Within r2SCAN+D3(BJ), a neutral N interstitial in Y4GaN3 (P63/mmc) (48-atom cell) is found to have an average DOS within approximately ±0.4 eV of the Fermi level of 0.239 states/eV per atom.
Y2Sc2CSb2 (I4/mmm) was studied in PET-MAD-S 1.6 (machine-learned potential), where its lowest optical phonon frequency at Γ (imaginary shown as negative) equals 79.34 cm^-1.
Within LDA, Zn2Sn2PBi3 (C2) is found to have an average DOS within approximately ±0.4 eV of the Fermi level of 0.120 states/eV per atom.
Within r2SCAN, Fe3Co4 (Fmmm) is found to have a magnetic moment per atom of 2.20 μB/atom.
Within PET-MAD-S 1.6 (machine-learned potential), a neutral platinum vacancy in Rh2Pt (Pnma) (24-atom cell, Rh-rich) is found to have a defect formation energy of 1.88 eV.
Substitutional aluminum on the gallium site in orthorhombic perovskite LaGaO3 (1 in 8) was studied in HSE06, where its theoretical largest eigenvalue gap in the neighborhood of the Fermi level equals 5.653 eV and its theoretical energy separation between the highest filled and lowest empty states equals 5.653 eV. In the lab, undoped LaGaO3 (orthorhombic perovskite, Pnma) shows a band gap of 4.4 eV.
Within OFR2, the (101) surface of WNi4 (I4/m) (11.9 Å film) (remark: doubtful: it includes the strain energy of another functional's geometry) is found to have a surface formation energy of 3.07 J/m2.
Within HSE06, substitutional titanium on the gallium site (site 3 of 3) in Ga3AlNAs3 (Pmm2) (1 in 12) is found to have a theoretical largest eigenvalue gap in the neighborhood of the Fermi level of 0.665 eV, a theoretical energy separation between the highest filled and lowest empty states of 0.665 eV, a M_tot per cell of 1 Bohr magnetons and a highest spin magnetic moment among all atomic sites of 0.671 Bohr magnetons.
Within HSE06, the (100) surface of Cd2ZnSeTe2 (Cmc21) (19.8 Å film) is found to have a surface formation energy of 0.23 J/m2.
Substitutional manganese on the platinum site in TiPtSi (Pnma) (1 in 8) was studied in r2SCANh, where its M_tot per cell equals 3 Bohr magnetons and its highest spin magnetic moment among all atomic sites equals 3.431 Bohr magnetons.
Within HSE06, Mg5SSe4 (Immm) is found to have an enthalpy of formation of -1.43 eV atom⁻¹.
Within rMS-RPBEl, the Rb2NbCl6 (111) surface (Fm-3m) (23.0 Å film) is found to have a work function Φ of 3.69 eV.
A neutral nickel-on-silver antisite in NiAgS4 (P2/c) (24-atom cell) was studied in PBEsol+DMFT, where its largest lasting magnetic moment of any d shell in the paramagnetic regime equals 0.557 Bohr magnetons and its highest instantaneous on-site magnetic moment of the d electrons equals 1.145 Bohr magnetons.
Within mBEEF, the IrAsTe (001) surface (P213) (15.4 Å film) is found to have a VBM depth below vacuum of 5.22 eV.
Within evGW0@r2SCAN, a neutral sulfur vacancy in baryte (BaSO4) (48-atom cell) (remark: doubtful) is found to have a theoretical largest eigenvalue gap in the neighborhood of the Fermi level of 5.117 eV.
the NbRu3 (0001) surface (P63/mmc) (8.7 Å film) was studied in PBEsol, where its surface formation energy equals 2.44 J/m2.
Within PET-OMat-S (machine-learned potential), a neutral hydrogen vacancy (2-fold site) in K2AlH5 (P4/mmm) (32-atom cell, from the pure elements) is found to have a defect formation energy of 1.26 eV.
YAuBi2 (P4/mmm) was studied in PBEsol, where its average DOS within approximately ±0.4 eV of the Fermi level equals 0.465 states/eV per atom.
the Au2GaSn2 (010) surface (Cmc21) (13.0 Å film) was studied in r2SCAN+SOC (remark: doubtful: it includes the strain energy of another functional's geometry), where its surface formation energy equals 0.67 J/m2.
Within PBEsol, a neutral Co vacancy in RuIr2Co (I-4m2) (32-atom cell, from the pure elements) (remark: doubtful: the cells may be in different spin or electronic states, so their differences needn't come from the stated change) is found to have a defect formation energy of 2.05 eV.
Within HSE06, Ga substituting for Sn in Au4In2SnSb (I4/mmm) (1 in 4) (remark: doubtful) is found to have an average DOS within approximately ±0.4 eV of the Fermi level of 0.326 states/eV per atom.
Sn5Se5S (C2/m) was studied in PET-OMAD-S (machine-learned potential), where its arithmetic mean of the Voigt and Reuss shear moduli equals 16.71 GPa, its polycrystalline Young's modulus (Hill) equals 44.44 GPa, its VRH Poisson's ratio equals 0.330, its isotropic aggregate VP equals 3.335 km s⁻¹, its S-wave velocity of the polycrystalline material equals 1.681 km s⁻¹ and its Debye temperature ΘD from the average sound velocity equals 189.3 K.
Substitutional bismuth on the phosphorus site (site 1 of 4) in monoclinic ZnP2 (1 in 32) was studied in r2SCAN, where its substitution energy equals 1.94 eV.
The (100) surface of MgIn2Ga2 (P4/mbm) (10.8 Å film) was studied in PBEsol, where its work function Φ equals 4.18 eV.